Simulation summary

Task: estimate the rev-vdW-DF2 result for scission of AlH₂I* into AlH₂* and I* on γ-TiAl(110) terminated by Al (remark: this method missed its lab check).
Answer: Ea,app (from the gas-phase reactant) -1.86 eV

Q: What does r2SCAN+rVV10//rev-vdW-DF2 give for the splitting of surface-bound HCl into chlorine and hydrogen adatoms on the (111) face of rhodium precovered with 6.0 nitrogen atoms per square nanometer (1.01 nm² cell) (remark: the same calculation in rev-vdW-DF2 missed its lab check on clean surfaces' barriers; the layer has a lower arrangement that the search missed; the layer rearranges into a lower form than its reference; any barrier to entering the layer is left out; the slab's lower magnetic state isn't used)?
A: The Ea,app (from the gas-phase reactant) is -0.59 eV.

Q: What does optB88-vdW//rev-vdW-DF2 give for the elementary step N₂H₄* → NH₂NH* + H* on NH-covered Ir(111) with 3.9 preadsorbed NH per nm² (1.03 nm² cell) (remark: the same calculation in rev-vdW-DF2 missed its lab check on clean surfaces' barriers; the layer has a lower arrangement that the search missed; the search may have missed a lower arrangement of the layer; any barrier to entering the layer is left out)?
A: The Ea,app (from the gas-phase reactant) is -0.44 eV.

Task: estimate the RPBE//rev-vdW-DF2 result for the reaction Mo(C6H6)2* → Mo(cyclo[CCHCHCHCHCH])(C6H6)* + H* on Mo(110) precovered with 9.1 NH per nm² (1.75 nm² cell) (remark: the barrier may be too high, as the path starts above the reactants' lowest state; the layer rearranges into a higher form than its reference, and a lower one may exist; any barrier to entering the layer is left out).
Answer: Ea,app (from the gas-phase reactant) 1.75 eV

Q: What does rev-vdW-DF2 give for the reaction Ru(EtCp)(dmpd)* → Ru(CH3C(CH)CHC(CH2)CH3)(EtCp)* + H* on Ru(0001) precovered with 10.1 H per nm² (1.59 nm² cell, dmpd: 2,4-dimethylpentadienyl) (remark: this method missed its lab check on clean surfaces' barriers; the search may have missed a lower arrangement of the layer; any barrier to entering the layer is left out)?
A: The Ea,app (from the gas-phase reactant) is -0.66 eV.

Task: estimate the RPBE//rev-vdW-DF2 result for the dissociation of SiI₃OCH(CH₂N(CH₃)₂)(CH₃)* into SiI₂OCH(CH₂N(CH₃)₂)(CH₃)* and I* on Si-terminated NiSi₂(111).
Answer: Ea,app (from the gas-phase reactant) 0.74 eV

Q: What does RPBE//rev-vdW-DF2 give for *Si₂Cl₆ → *SiCl₂SiCl₃ + *Cl on NbSi₂(101̄2) (Si-terminated)?
A: The Ea,app (from the gas-phase reactant) is 1.14 eV.

Task: estimate the RPBE//rev-vdW-DF2 result for the reaction Mo(N(CH3)2)4* → Mo(N(CH3)2)3* + N(CH3)2* on Si-terminated hexagonal MoSi2(10-11) (remark: the saddle has no imaginary mode on a rigid slab; further bonds break past the saddle).
Answer: Ea,app (from the gas-phase reactant) 0.38 eV

Task: estimate the rev-vdW-DF2 result for the reaction Al(CH3)3* → Al(CH3)2* + CH3* on Al-terminated θ-CuAl2(001) precovered with 2.2 hfac per nm² (1.83 nm² cell, hfac: hexafluoroacetylacetonate) (remark: this method missed its lab check on clean surfaces' barriers; the surface itself rearranges; counts from the reactant's rearranged layer; the search may have missed a lower arrangement of the layer).
Answer: Ea,app (from the gas-phase reactant) -0.04 eV

Q: What does rev-vdW-DF2 give for the reaction SiH4* → SiH3* + H* on Si-terminated C54-TiSi2(111) precovered with 4.4 CH3CH(CH3)O per nm² (1.36 nm² cell) (remark: this method missed its lab check on clean surfaces' barriers; the layer has a lower arrangement that the search missed; the surface itself rearranges; counts from the reactant's rearranged layer; the top may be too high, as its layer is in a higher form than the reactant's; the search may have missed a lower arrangement of the layer)?
A: The Ea,app (from the gas-phase reactant) is 0.54 eV.

Q: What does RPBE//rev-vdW-DF2 give for the reaction SiH2I2* → SiH2I* + I* on Si-terminated PtSi(011) (axes b < a < c) precovered with 6.3 Cl per nm² (1.58 nm² cell) (remark: the barrier may be too high, as the path starts above the reactants' lowest state; the layer rearranges into a higher form than its reference, and a lower one may exist)?
A: The Ea,app (from the gas-phase reactant) is 3.04 eV.

Task: estimate the RPBE//rev-vdW-DF2 result for SiBr₃N(CH₃)₂* → N(CH₃)₂* + SiBr₃* on Si-terminated TaSi₂(101̄2).
Answer: Ea,app (from the gas-phase reactant) 1.71 eV

Task: estimate the r2SCAN+rVV10//rev-vdW-DF2 result for the surface reaction SiH₃N(CH₃)₂(ads) → SiH₂N(CH₃)₂(ads) + H(ads) on Ni/Si-terminated NiSi(111) initially covered with CH₂CHCH₂ at 1.7 per nm² (1.16 nm² cell) (remark: the same calculation in rev-vdW-DF2 missed its lab check on clean surfaces' barriers).
Answer: Ea,app (from the gas-phase reactant) -1.01 eV

Q: What does rev-vdW-DF2 give for SiCl₃OC(CH₃)(CHC(CH₃)(O))(a) fragmentation to acac(a) + SiCl₃(a) on (110)-oriented CsCl-type RuSi with Ru and Si in the terminating layer (acac: acetylacetonate) (remark: this method missed its lab check; DFT didn't follow the whole path)?
A: The Ea,app (from the gas-phase reactant) is -0.50 eV.

Task: estimate the rev-vdW-DF2 result for Al(acac)I2* → Al(acac)I* + I* on the Al/Rh-terminated RhAl(110) surface (acac: acetylacetonate) (remark: this method missed its lab check; the barrier may be too low, as DFT didn't follow the whole path).
Answer: Ea,app (from the gas-phase reactant) -2.95 eV

Task: estimate the RPBE//rev-vdW-DF2 result for the reaction SiH3N(CH3)2* → SiH2N(CH3)2* + H* on Si-terminated ZrSi2(021) (axes c < a < b) (remark: DFT didn't follow the whole path).
Answer: Ea,app (from the gas-phase reactant) 0.35 eV